With DD-r²SCAN, we obtain for chromium at the silicon position in 4H-silicon carbide [P6<sub>3</sub>mc, hexagonal] (on the quasi-cubic site of Si, net spin 3 μB at charge -1 and 4 μB at charge -2) (remark: such values missed their lab check) a relaxation energy (charge -1, from the geometry of charge -2) of 0.35 eV, a Huang Rhys factor (charge -1, from the geometry of charge -2) of 4.4, an effective phonon energy (charge -1, along the -1/-2 configuration coordinate) of 70 meV, a relaxation energy (charge -2, from the geometry of charge -1) of 0.34 eV, a Huang Rhys factor (charge -2, from the geometry of charge -1) of 4.4 and an effective phonon energy (charge -2, along the -1/-2 configuration coordinate) of 68 meV.
With DFT-r2SCAN, we obtain for boron at the silicon position in α-quartz silica (net spin 2 μB at charge +1 and 1 μB at charge 0, in a metastable form at charge 0) (remark: the same atoms are lower as another defect; one charge would lose its carrier to a band; from an extrapolated curve; such values missed their lab check) a relaxation energy (charge +1, from the geometry of charge 0) of 0.56 eV and a Huang Rhys factor (charge +1, from the geometry of charge 0) of 15.